DFT results

* amorphous mixed oxide of indium, gallium and zinc in the atomic proportions 1:3:2, In atom (bonded to 5 O; 3.90 Å from the defect) at interstitial H (charge -1; as H on metal; nearest metals In at 1.7 Å, Zn at 1.9 Å, Ga at 2.3 Å, Ga at 2.9 Å and In at 3.3 Å): r2SCAN meta-GGA (remark: not checked against measurements; a learned potential made the glass; usually not the lowest form at this charge; without the cell's charged background, about 0.2 eV higher per unit of positive charge; with the core hole its sign may differ) In 1s BE shift (initial state only) vs. mean In BE of the defect-free film 0.27 eV, initial-state indium 1s core-electron binding energy minus that of the same atom without the defect 0.07 eV
* gas-phase reaction GeMe3(NiPr2) → GeHMe3 + iPrN=CMe2: r2SCAN-D4//PBE0-D3(BJ) (remark: not checked against measurements) reaction enthalpy change, ΔH_rxn (298 K) 61.5 kJ/mol
* a-Al₂O₃ slab with 7.2 surface OH per nm², reaction O-[C3H9Si]* + MoCl5 → O-MoCl4* + [C3H9Si]Cl at a full inhibitor layer of (dimethylamino)trimethylsilane (bound by SiMe3(NMe2) + H* → SiC3H9* + C2H7N; 2.7 per nm²), less one molecule per cell,, 1.11 nm² cell, gas at 10 Pa: transition-state theory on optB88-vdW//r2SCAN+rVV10 (remark: not checked against measurements; one patch of a glass that a learned potential made; the slab has a lower form; with estimated vibrations) log10 of the surface reaction rate constant relative to the adsorbed state, k in s⁻¹, T = 400 °C 1.2
* ionizing electron–InF(NH₂) collision producing InF + NH₂⁺ + 2e in the gas phase: r2SCAN-D4//ωB97X-D3(BJ) (remark: not checked against measurements) 0 K thermochemical threshold energy 11.97 eV
* amorphous WO₃ with 4.1 × 10¹⁴ OH/cm² (model of W native oxide), reaction O-H* + Ru(EtCp)2 → O-Ru(EtCp)* + EtCpH (Ru(EtCp)2 = bis(ethylcyclopentadienyl)ruthenium) at a full inhibitor layer of butylphosphonic acid (bound by BuPO3H2 + OH* → PC4H10O3* + H2O; 1.4 per nm²), 1.46 nm² cell: optB88-vdW//r2SCAN+rVV10 (remark: not checked against measurements; one patch of a glass that a learned potential made) reaction energy before product desorption, relative to the separated reactants -0.20 eV
* InGaZnO₄ in the amorphous phase, Ga atom (bonded to 5 O; 3.26 Å from the defect) at interstitial H (charge -1; as H on metal; nearest metals Ga at 1.6 Å, Zn at 2.0 Å, Ga at 2.8 Å, In at 3.0 Å and Ga at 3.3 Å): r2SCAN meta-GGA (remark: not checked against measurements; a learned potential made the glass; usually not the lowest form at this charge; includes a lasting rearrangement of the glass; without the cell's charged background, about 0.2 eV higher per unit of positive charge; with the core hole its sign may differ) Ga 1s BE shift (initial state only) vs. mean Ga BE of the defect-free film 0.15 eV, initial-state gallium 1s core-electron binding energy minus that of the same atom without the defect 0.04 eV
* a-SiO₂ slab with 4.1 surface OH per nm², (dimethylamino)trimethylsilane adsorbed, 1.45 nm² cell, gas at 10 Pa: transition-state theory on HSE06-D3(BJ)//r2SCAN+rVV10 (remark: not checked against measurements; one patch of a glass that a learned potential made; the slab has a lower form) log₁₀ of the equilibrium fractional surface coverage of the undissociated molecule at 250 °C, reactions excluded -3.6
* tetragonal (P42/nmc) ZrO₂ doped with 6.25 at.% Ti (cation basis), clamped to the polar phase's (001) plane at -1% biaxial strain, in its own lowest orientation, one quasi-random Zr30Ti2O64 cell: DFT (PBEsol) (remark: not checked against measurements) short lattice constant of the pseudocubic cell 4.980 Å, intermediate pseudocubic lattice constant 5.082 Å, longest cell edge in the pseudocubic setting 5.196 Å
* zinc-blende GeSi (F-43m), C on Ge's site, with the pure elements as reservoirs: rev-vdW-DF2 with HSE06 band edges (remark: not checked against measurements) defect formation energy E^f for a mid-gap Fermi level 1.27 eV, equilibrium charge state for a mid-gap Fermi level 0.00 e
* the reaction IrCl(CO)3* + Zn(C2H5)* → Zn(C2H5)Cl* + Ir(CO)3* on Ir(111): harmonic transition-state theory on rev-vdW-DF2 (remark: this method missed its lab check on barriers; no saddle, and the path may rise further) log10 of the forward rate constant in s⁻¹ at 200 °C, per site at unit coverages 12.4, log10 of the forward rate constant in s⁻¹ at 300 °C, per site at unit coverages 12.5, log10 of the forward rate constant in s⁻¹ at 400 °C, per site at unit coverages 12.6
* gas-phase dissociative electron attachment e⁻ + Se(SiMe3) → Se⁻ + SiMe3: r2SCAN-D4//ωB97X-D3(BJ) (remark: not checked against measurements) 0 K thermochemical threshold energy 1.38 eV
* barium germanide Ba₃Ge₅ (Cmcm), r2SCAN structure, axes b < a < c: r2SCAN + spin-orbit coupling ρ₀λ product along a (constant mean free path approximation) 39.4 ×10⁻¹⁶ Ω m², ρ₀λ product along b (constant mean free path approximation) 39.1 ×10⁻¹⁶ Ω m², resistivity–mean free path product for transport along c, constant-λ approximation 33.4 ×10⁻¹⁶ Ω m², product of bulk resistivity and electron mean free path ρ_0λ (constant λ, conductivity averaged over directions) 37.1 ×10⁻¹⁶ Ω m²
* aluminum nitride, phosphorus-for-aluminum substitution, neutral, 1e20 defects/cm³: r2SCAN + T-matrix and Boltzmann transport (remark: this method missed its lab check) lattice thermal conductivity perpendicular to the c axis at room temperature 146 W/m-K, c-axis lattice thermal conductivity κ_L at room temperature 128 W/m-K
* Lu-doped wurtzite GaN with Lu on 8.33% of cation sites, (0001) film at 0% biaxial strain, one quasi-random Ga44Lu4N48 cell, single domain: r2SCAN meta-GGA (remark: the same calculation in r2SCAN+rVV10 missed its lab check) d33,f along the film normal 2.85 pm/V
* NH₂ adsorbed on Rh(111) with an Cl precoverage of 7.0 nm⁻², 1.01 nm² cell: rev-vdW-DF2 (remark: this method missed its lab check on clean surfaces) formation energy relative to NH₃(g) and H₂(g) 0.10 eV, adsorption energy relative to that on the clean surface (positive = destabilized) 0.58 eV
* CH₂CH* + O* → C₂H₂* + OH* on Ru(10-15): rev-vdW-DF2 r(C···H) of the scissile bond in the transition structure 1.46 Å, H-O separation at the saddle point for the nascent bond 1.22 Å, modulus of the imaginary harmonic frequency of the transition structure on a rigid slab 1358 cm⁻¹, q_ads(TS), net Bader charge -1.20 e, ZPVE correction to the forward barrier height -0.07 eV
* bond cleavage in MoO₂(NH)* yielding MoO₂N* and H* on the Mo/N-terminated (001) facet of β-phase Mo₂N: rev-vdW-DF2 (remark: this method puts whole depositions too far uphill) ΔE_r (each adsorbed species calculated separately) 0.00 eV
* WOCl4 adsorbed on bare C54-TiSi2(001), coverage 0.64 per nm², intact: rev-vdW-DF2 (remark: the thin slab distorts; the surface is metastable, as it has a lower form) shortest O-Ti bond length between adsorbate and surface 1.86 Å
* BeO (P63mc), inversion domain boundary of the type IDB* on (10-10), repeated every 30 Å: TASK on r2SCAN geometries (remark: not checked against measurements; a shift away from the gap comes only from the repetition) calculated bandgap narrowing 0.047 eV, valence band edge shift with respect to the perfect crystal 0.048 eV, CBM shift relative to the perfect crystal 0.001 eV
* 4H-silicon carbide (P6₃mc), tungsten-for-carbon substitution, on the 2b site with 4 Si neighbours at a mean 1.88 Å, with the pure elements as reservoirs: rev-vdW-DF2 with HSE06 band edges (remark: not converged with the cell's size; not checked against measurements) defect formation energy E^f for a mid-gap Fermi level 8.90 eV, equilibrium charge state for a mid-gap Fermi level 1 e
* Si₂₇C₁₈O₄₅H₅₄ model of porous organosilicate glass (SiCOH) with two methyls for every three silicon atoms, one HF molecule: transition-state theory on rev-vdW-DF2 on r2SCAN+rVV10 geometries (remark: not checked against measurements; the glass is a bond-switching model; may hold only below about 10^4 Pa; uncertain by an order of magnitude or more; a real film may be far more permeable; in some cells the top is approximate, as no saddle converged, or a lower path may be missing, or one of the path's saddles is unconfirmed, so the barrier may be too low) dilute-gas permeability at 25 °C (log10 of the value in mol/(m s Pa), median of 5 cells) -11.1
* amorphous In-Ga oxide (In:Ga = 1:1), O atom (of a hydroxyl; neighbours Ga at 1.88 Å (which has 4 O), Ga at 2.12 Å (5 O), In at 2.39 Å (6 O); H at 0.999 Å; 1.0 Å from the defect) at interstitial H (charge +1; as a hydroxyl; nearest metals Ga at 2.3 Å, Ga at 2.3 Å, Ga at 2.5 Å, Ga at 2.9 Å and In at 3.2 Å): r2SCAN meta-GGA (remark: such values missed their lab check; a learned potential made the glass; the sign means little, as η is near 1) C_Q(¹⁷O) -5.02 MHz, EFG tensor asymmetry 0.89
* the reaction SiI3OC(CH3)(CHC(CH3)(O))* → acac* + SiI3* on Ru/Si-terminated CsCl-type RuSi(110), acac: acetylacetonate: harmonic transition-state theory on r2SCAN+rVV10//rev-vdW-DF2 (remark: the same calculation in rev-vdW-DF2 missed its lab check on barriers; it probably has a faster way to split; only an estimate, as no saddle converged) log10 k_b (s⁻¹ per site, unit coverages) at 300 °C -4.4, log10 of the reaction probability per gas-surface collision at 300 °C 0.0
* monoclinic hafnium oxide, tungsten-for-hafnium substitution, net spin 2 μB at charge -2 and 1 μB at charge -3, in a metastable form at charge -2: r2SCAN meta-GGA (remark: one charge is never the lowest (negative U); the same atoms are lower as another defect; one vibration describes it poorly; such values missed their lab check) Huang–Rhys factor S for relaxation in charge state -2 from the geometry of charge state -3 40, effective mode energy in charge state -2, one-dimensional -2/-3 configuration coordinate 24 meV, effective mode energy in charge state -3, one-dimensional -2/-3 configuration coordinate 29 meV
* silicon, substitutional zinc impurity adjacent to a substitutional bismuth impurity, net spin 1 μB at charge 0 and 0 μB at charge -1: HSE06 + one-dimensional multiphonon theory (remark: from an extrapolated curve; other routes probably dominate; such values missed their lab check badly, and real capture can be far faster) direct multiphonon electron capture cross-section at room temperature, charge state 0 2.6e-24 cm², direct multiphonon electron capture cross-section at 450 K, charge state 0 2.8e-22 cm², electron trapping coefficient at room temperature via direct multiphonon emission, trap charge state 0 prior to capture 5.3e-17 cm³/s
* nitrogen occupying one selenium site in a single layer of 2H-WSe₂ in vacuum with both in-plane lattice constants expanded by 2%: rev-vdW-DF2 (remark: not checked against measurements) defect formation energy in the neutral charge state, with chemical potentials set by N₂ gas and solid Se 1.21 eV
* 1L-SnS (SnS-type), at +4% biaxial strain, in a form with no polar shift, on the polar form's lattice: DFT-LDA (remark: not checked against measurements) relative energy (polar phase set to zero) 32.92 meV per 4-atom cell
* polar orthorhombic (Pca21) Hf0.5Zr0.5O2 with Ce on 6.25% of the cation sites, (111) film at -3% biaxial strain, one quasi-random Hf15Zr15Ce2O64 cell: r2SCAN+rVV10 (remark: not checked against measurements) calculated band gap (counting any defect levels) 2.51 eV
* (0001)-oriented hexagonal La₂O₃ with a hydroxylated surface carrying 10.0 OH sites per nm², S atom (in C2H5S; bonded to C, and to 2 La of the surface; accepting an H bond from O) of the adsorbed product of the step OH* + EtSH → SEt* + H2O, coverage 0.83 per nm²: r2SCAN ΔSCF on r2SCAN+rVV10 geometries (remark: its lab check passed, but had no case like this; one of several forms of this termination; the surface is metastable, as it has a lower form; the product may have lower forms; a little less sure, as it converged slowly) S 2p3/2 BE (vs. E_vac of the adsorbate-free surface, one-point calibration to experiment) 165.02 eV
* reaction Ni(dmap)* + H* → Ni* + Hdmap* on Al/Ni-terminated NiAl(110), Hdmap: 1-dimethylamino-2-propanol, dmap: 1-dimethylamino-2-propoxide: rev-vdW-DF2 (remark: this method puts whole depositions too far uphill) ΔE_r (each adsorbed species calculated separately) 1.24 eV
* the reaction Rh(Me-amd)(CO)2(g) + [Al(CH3)2Cl]2(g) + 2 H2(g) → RhAl(s) + Al(Me-amd)Cl2(g) + 2 CO(g) + 4 CH4(g), Me-amd: N,N'-dimethylacetamidinate: r2SCAN+rVV10//rev-vdW-DF2 (remark: this method missed its lab check, putting depositions too far uphill) reaction energy (electronic) -4.17 eV, Δ_rG at 200 °C, p_i = 1 bar for every gas -5.70 eV, Δ_rG at 300 °C, p_i = 1 bar for every gas -6.06 eV, Δ_rG at 400 °C, p_i = 1 bar for every gas -6.40 eV
* isolated W adatom on the bare MgO(100) surface, unreacted with the surface: DFT (PBEsol) (remark: the same calculation in r2SCAN+rVV10 missed its lab check) adsorption energy relative to the isolated gas-phase atom (positive = exothermic) 1.65 eV